First-principles data

r2SCAN gives IrAgLa$_{2}$O$_{6}$ [R$\bar{3}$] a magnetic moment per atom of 0.00 μB per atom.